{"compound": "trigonal W₃Se₂S₄", "space_group": "P3m1", "method": "r2SCAN+rVV10", "average atomic basin volume of tungsten from Bader analysis [Å³]": 13.2, "average atomic basin volume of selenium from Bader analysis [Å³]": 24.2, "average atomic basin volume of sulfur from Bader analysis [Å³]": 21.9}
{"compound": "cubic VNi₄Pt", "space_group": "F4̄3m", "method": "r²SCAN", "average atomic basin volume of vanadium from Bader analysis [Å³]": 9.7, "average atomic basin volume of nickel from Bader analysis [Å³]": 10.5, "average atomic basin volume of platinum from Bader analysis [Å³]": 18.0}
{"compound": "orthorhombic bismuth telluride", "space_group": "Fmm2", "method": "r2SCAN+rVV10", "average atomic basin volume of bismuth from Bader analysis [Å³]": 27.1, "average atomic basin volume of tellurium from Bader analysis [Å³]": 41.7}
{"compound": "monoclinic Na₄EuGe₂Te₆", "space_group": "C2", "method": "r2SCAN+rVV10", "average atomic basin volume of sodium from Bader analysis [Å³]": 10.4, "average atomic basin volume of europium from Bader analysis [Å³]": 22.4, "average atomic basin volume of germanium from Bader analysis [Å³]": 19.7, "average atomic basin volume of tellurium from Bader analysis [Å³]": 50.5}
{"compound": "cubic Y₄NiAl", "space_group": "F4̄3m", "method": "r²SCAN", "average atomic basin volume of yttrium from Bader analysis [Å³]": 21.0, "average atomic basin volume of nickel from Bader analysis [Å³]": 30.9, "average atomic basin volume of aluminum from Bader analysis [Å³]": 33.1}
{"compound": "monoclinic YBi₃Ti₃O₁₂", "space_group": "Pc", "method": "r²SCAN", "average atomic basin volume of yttrium from Bader analysis [Å³]": 11.8, "average atomic basin volume of bismuth from Bader analysis [Å³]": 18.2, "average atomic basin volume of titanium from Bader analysis [Å³]": 7.1, "average atomic basin volume of oxygen from Bader analysis [Å³]": 12.9}
{"compound": "monoclinic Sr₄YTi₅O₁₅", "space_group": "C2/m", "method": "r2SCAN+U", "average atomic basin volume of strontium from Bader analysis [Å³]": 15.6, "average atomic basin volume of yttrium from Bader analysis [Å³]": 13.4, "average atomic basin volume of titanium from Bader analysis [Å³]": 6.7, "average atomic basin volume of oxygen from Bader analysis [Å³]": 12.5}
{"compound": "tetragonal LaNbGe", "space_group": "P4/nmm", "method": "r²SCAN", "average atomic basin volume of lanthanum from Bader analysis [Å³]": 26.4, "average atomic basin volume of niobium from Bader analysis [Å³]": 18.5, "average atomic basin volume of germanium from Bader analysis [Å³]": 26.6}